Compound  Space group  System  Functional  Calculated direct band gap [eV]
monoclinic LaAuSO2  P2_1  under biaxial strain of -2.4% in the (001) plane  GW (G₀W₀@PBE)  2.868